According to DFT (r2SCAN), AgRuO$_4$ (I4$_1$/a) has a shear modulus of 18 GPa and a modulus of elasticity of 49 GPa.
According to DFT (r2SCAN), KV$_3$O$_7$ (Pmmn) has a volume of 15 Å3/atom.
At the DFT (r2SCAN) level, the (101) surface of Cu2BeSiTe4 (I-42m) shows an E$_{surf}$ of 0.4 J m-2.
According to DFT (r2SCAN), DyMoB$_4$ (Pbam) has a volume of 11 Å3/atom.
According to DFT (r2SCAN), the (100) surface plane of Mg$_2$CdSeS$_2$ (Cmc2$_1$) has an E$_{surf}$ of 0.5 J m-2.
According to DFT (r2SCAN), uranyl divanadate (P2$_1$/c) has a lattice contribution to the thermal conductivity at 300 K, maximized over direction (Boltzmann equation, r2SCAN functional) of 1.68 W/m·K.
According to DFT (r2SCAN), BaMg9Cd2 (I41/amd) has an electrical resistivity of a square nanowire 8 nm wide at 300 K (r2SCAN, with any SOC correction) of 55.9 μΩ·cm, an electron mean free time in the Drude model at 300 K of 19.2 fs, a ρ$_{ph}$(77 K) from Ziman's formula (r2SCAN, with any SOC correction) of 4.56 μΩ·cm, a ħω_p (r²SCAN) of 2.97 eV, a temperature coefficient of the phonon-limited resistivity at 300 K (r2SCAN, with any spin-orbit correction) of 0.364 % per K and a resistivity along the most resistive direction divided by that along the least resistive (r²SCAN, any spin-orbit correction included) of 1.18.
At the TASK level, Cd$_2$Si$_2$As$_3$P (C2) shows a calculated direct–fundamental bandgap difference (TASK) of 0.00 eV.
At the DFT (r2SCAN) level, the (101) surface plane of BaBS$_3$ (P2$_1$/c) shows an E$_{surf}$ of 0.4 J m-2.
At the DFT (r2SCAN) level, the (10$\bar{1}$2) surface plane of InGeTe$_3$ (P$\bar{3}$1m) shows an E$_{surf}$ of 0.1 J m-2.
At the r²SCAN+D4, for the best-conducting or the mean polarisation level, TiTeS (P3m1) shows a photon energy at which the imaginary part of the interband dielectric function reaches 1 (highest-conductivity polarization or polarization average) of 0.43 eV.
According to DFT (r2SCAN), Sr$_3$Rh$_2$O$_7$ (I4/mmm) has a volume of 13 Å3/atom.